{"formula": "amorphous Ga-Zn oxide (Ga:Zn = 5:1)", "case": "Ga atom (bonded to 5 O; 3.88 Å from the defect) at interstitial H (charge -1; as H on metal; nearest metals Ga at 1.6 Å, Ga at 1.6 Å, Ga at 2.9 Å, Ga at 3.0 Å and Ga at 3.3 Å)", "xc": "DFT (r2SCAN)", "remark": "such values missed their lab check; a learned potential made the glass; usually not the lowest form at this charge", "⁷¹Ga NMR quadrupolar coupling parameter C_Q [MHz]": -15.3, "asymmetry ηQ of the quadrupole coupling tensor": 0.76}
{"formula": "amorphous indium gallium oxide with an atomic In:Ga ratio of 1:2", "case": "In atom (with a share of the trapped electrons; neighbours O at 2.13, 2.24, 2.25 and 2.31 Å; nearest metal Ga at 2.78 Å; 2.2 Å from the defect) at an O vacancy (charge 0; the missing O was bonded to 3 Ga; nearest metals Ga at 1.5 Å, In at 2.2 Å, Ga at 2.8 Å, Ga at 2.9 Å and Ga at 3.4 Å)", "xc": "LAK ΔSCF on r²SCAN geometries", "remark": "not checked against measurements; a learned potential made the glass", "In 3d XPS binding energy shift vs. the mean over In atoms in the defect-free film [eV]": -0.54}
{"formula": "AlCp adsorbed on Al-terminated D023-ZrAl3(110)", "xc": "detailed balance with unit sticking on RPBE//rev-vdW-DF2", "remark": "the same calculation in rev-vdW-DF2 missed its lab check on binding energies", "log10 of the desorption rate constant in s⁻¹ at 200 °C": 4.3, "log10 of the desorption rate constant in s⁻¹ at 300 °C": 6.3, "log10 of the desorption rate constant in s⁻¹ at 400 °C": 7.7}
{"formula": "clean (110) facet of GaP", "case": "etch step *GaBr2 + Br2(g) → *GaBr2-Br + Br (on 1 P), where Br is shared with Ga (Br2 splitting its Br-Br bond; once the site has reacted with 2 Br2), 1.25 nm² cell", "xc": "r²SCAN+rVV10", "remark": "not checked against measurements", "adsorption energy ΔE_ads of the unreacted species (more negative = more strongly bound) [eV]": -0.89, "product energy minus the sum of the isolated reactant energies [eV]": -2.80}
{"formula": "NH2/NH-terminated a-Si3N4 (4.3 NH2 nm⁻², 4.3 NH nm⁻²)", "case": "C atom (in a molecule with no bond to the surface; bonded to H and 2 C; one of 5 alike) of intact adsorbed aniline, coverage 0.86 per nm²", "xc": "r²SCAN on r²SCAN+rVV10 geometries", "remark": "one small patch, and a learned potential made the glass; the surface is metastable, as it has a lower form", "C Bader charge (ground state) [e]": -0.13, "final-state partial charge on C from Bader analysis, including the charge of the core hole [e]": -1.27, "Bader electrons gained by the adsorbate upon core-hole creation (overestimates the charge transfer)": 0.09, "initial-state C 1s CLS range over like atoms (max − min) [eV]": 0.28}
{"formula": "gaseous [GaI3]2", "case": "name: gallium triiodide dimer", "xc": "binary-encounter-Bethe (BEB) theory on G0W0 levels//ωB97X-D3(BJ)", "remark": "not checked against measurements", "electron-impact ionization rate constant (Maxwellian EEDF, Te = 2 eV) [m³/s]": 2e-15, "electron-impact ionization rate constant (Maxwellian EEDF, Te = 3 eV) [m³/s]": 1.4e-14, "electron-impact ionization rate constant (Maxwellian EEDF, Te = 5 eV) [m³/s]": 8e-14, "electron-impact ionization rate constant (Maxwellian EEDF, Te = 10 eV) [m³/s]": 3.4e-13}
{"formula": "Al1 Os1", "sg": "Pm-3m", "case": "unsupported 0.78-nm-thick nanosheet with (111) faces, made, 9 atomic layers, both faces Al-terminated", "xc": "RPBE on rescaled r²SCAN geometries", "DOS at EF [states/(eV atom)]": 0.980}
{"formula": "MoN (molybdenum mononitride)", "sg": "Pnma", "case": "interstitial C diffusion, at rest C takes a site of N and pushes that atom out, in the fastest direction, along [001]", "xc": "PBEsol + harmonic transition-state theory on rescaled r²SCAN geometries and vibrations", "remark": "not checked against measurements; a lower path may have been missed; most of the impurity would be trapped at vacancies, so a measured diffusivity would be lower; reaching this path from the most stable site may cost more", "log₁₀[D(100 °C)/(m² s⁻¹)]": -52.1, "log₁₀[D(400 °C)/(m² s⁻¹)]": -31.7, "log₁₀[D(800 °C)/(m² s⁻¹)]": -22.3, "apparent activation energy of the diffusion coefficient at 400 °C [eV]": 3.38, "log10 of the diffusion pre-exponential factor D0 (m²/s) at 400 °C": -6.4}
{"formula": "aqueous oxidation of the Si-Si bond of SiH2-SiH2 in the ring SiH2(SiH2)4 (a cluster model of amorphous silicon) by peracetic acid", "case": "3 further explicit waters, etchant at 1 mol/L, multistep oxidation", "xc": "PBE0-D3(BJ)/SMD//B3LYP-D4", "remark": "this method missed its lab check; the change with temperature is unreliable", "log10 of the reaction rate per bond in 1/s from the Eyring equation at 80 °C with 1 M etchant": -3.3}
{"formula": "P substituting for Si at the coincidence interface of Si-terminated CoSi2(111) with bcc Ta(110)", "case": "most stable site, one solute atom per 1.22 nm², matched at 5:8 surface cells, rotated by 24.7°, Ta strained by 0.5% and -1.5%", "xc": "DFT (r2SCAN)", "remark": "an idealized interface, with no sites tried inside the Ta", "nearest Co neighbour distance from the P solute [Å]": 2.11, "nearest Ta neighbour distance from the P solute [Å]": 2.38, "nearest Si neighbour distance from the P solute [Å]": 2.52, "net Bader charge of the P solute [e]": -0.76, "phosphorus solute atomic volume from Voronoi analysis [Å³]": 13.3}
{"formula": "rearranged form of amorphous Al2O3 with F", "case": "one impact of a neutral 5 eV H atom, incident along the normal, on a line that passes 1.32 Å from F 0.7 Å above the top and 1.45 Å from Al 0.5 Å below the top, slab at 0 K, depths below the host's highest atom, negative above it", "xc": "r²SCAN molecular dynamics", "remark": "one trajectory, not a mean; a learned potential made the glass", "potential energy change ΔV at 77.2 fs along the trajectory [eV]": 0.54}
{"formula": "Fe atom dissolved interstitially in amorphous Al2O3", "case": "Fermi level at mid-gap", "xc": "PBEsol on r²SCAN geometries", "remark": "not checked against measurements; a learned potential made the glass", "most stable charge state [e]": 2}
{"formula": "MgZn7Se8", "sg": "F-43m", "case": "interstitial B, an ordered alloy, with the pure elements as reservoirs", "xc": "rev-vdW-DF2 with HSE06 band edges", "remark": "a lower state may be missing; not checked against measurements", "formation energy with the Fermi level at midgap [eV]": 3.65, "q minimizing the formation energy E_f(q) at EF = Eg/2 above the VBM [e]": 1}
{"formula": "NbSi2 (niobium disilicide)", "sg": "P6_222", "case": "Re on the Si site", "xc": "DFT (r2SCAN)", "remark": "not checked against measurements", "dissolution energy of Re with elemental bulk Re and Si as reference states [eV]": 2.57}
{"formula": "N vacancy close to the SiO2/Al0.25Ga0.75N interface for the two polar orientations of Al0.25Ga0.75N", "case": "5.9 Å into the Al0.25Ga0.75N from interface 2, the N face, (000-1), of Al0.25Ga0.75N against SiO2, at a site bonded to 2 Al + 2 Ga", "xc": "TASK", "remark": "one site in one model; not converged with the cell's size; an unsure charge correction; the same calculation in HSE06 missed its lab check", "spacing of the (q/q−1) and (q+1/q) charge transition levels, U_eff = ε(q/q−1) − ε(q+1/q), at q = +2 [eV]": 0.13, "spacing of the (q/q−1) and (q+1/q) charge transition levels, U_eff = ε(q/q−1) − ε(q+1/q), at q = +1 [eV]": 2.03}
{"formula": "monoclinic gallium(III) oxide", "case": "pair made of Ti on the Ga site and a missing O atom, on the Ga site with 6 O neighbours at a mean 2.00 Å and the O site with 3 Ga neighbours at a mean 1.87 Å, net spin 1 μB at charge +2 and 0 μB at charge +1, in a metastable form at charge +2", "xc": "DFT (r2SCAN)", "remark": "one charge is never the lowest (negative U); the pair isn't bound at some charges; such values missed their lab check", "reorganisation energy λ for q = +2, starting at the q = +1 equilibrium geometry [eV]": 1.09, "Huang–Rhys S of the final charge state +2 after a vertical transition at the geometry of charge state +1": 38, "effective phonon energy at charge +2, +2/+1 configuration coordinate [meV]": 23, "reorganisation energy λ for q = +1, starting at the q = +2 equilibrium geometry [eV]": 1.28, "Huang–Rhys S of the final charge state +1 after a vertical transition at the geometry of charge state +2": 37, "effective phonon energy at charge +1, +2/+1 configuration coordinate [meV]": 29}